DFT results

When interstitial-type H defect near the interface of a monoclinic HfO₂(001) layer on non-crystalline SiO₂ (5.6 Å beyond interface 2 into m-HfO₂, bonded neighbors 1 O at defect charge +1 and 3 Hf at defect charge -1) is calculated with r2SCAN (remark: one site in one model; a metastable level in HSE06; the H stays a proton, with its electrons on the stack's own atoms; its depth differs with its charge; the same calculation in HSE06 missed its lab check), the CTL (0/-1) relative to the m-HfO₂ VBM is 1.78 eV.